[r²SCAN+U shifted to the HSE06 gap] orthorhombic CoMnCrO4 (Imma, no. 74): refractive index in the long-wavelength limit = 2.27, high-frequency dielectric constant = 5.17, n(589 nm) = 2.40, long-wavelength Δn = 0.016, Δn at 589 nm = 0.033, νd = 11
[r²SCAN] triclinic Bi2O3(SeO4) (P1, no. 1): single-crystal elastic constant C24 = -0.2 GPa, single-crystal elastic constant C25 = -0.1 GPa, single-crystal elastic constant C26 = 12.6 GPa, single-crystal elastic constant C34 = -0.1 GPa, single-crystal elastic constant C35 = -0.1 GPa, single-crystal elastic constant C36 = 1.7 GPa
[HSE] rhombohedral GdHBrF (R-3m, no. 166): theoretical direct band gap = 5.43 eV
[r²SCAN+rVV10] triclinic C14H24AuKN2O6S2 (P-1, no. 2): minimum carbon–hydrogen bond distance d_min = 1.10 angstrom, minimum carbon–nitrogen bond distance d_min = 1.17 angstrom, minimum carbon–oxygen bond distance d_min = 1.42 angstrom, minimum carbon–sulfur bond distance d_min = 1.67 angstrom, minimum gold–sulfur bond distance d_min = 2.31 angstrom, minimum potassium–oxygen bond distance d_min = 2.78 angstrom
[r²SCAN] rhombohedral CaYPS (R3m, no. 160): formation energy from the elements = -2.08 eV/atom
[r²SCAN+SOC] Ag3HBr4 (P21): valence-band spin-splitting energy = 0.00 meV, valence-band spin-splitting constant = 0.07 eV Å, conduction-band spin splitting Δc = 0.00 meV, CB spin-splitting coefficient α = 0.08 eV Å
[r²SCAN+rVV10] K8Bi2Se (Immm): V/N = 39.2 Å³/atom
[r²SCAN] tetragonal FePd5S (P4/mmm, no. 123): resistivity × MFP, worst axis = 38.3 ×10⁻¹⁶ Ω m²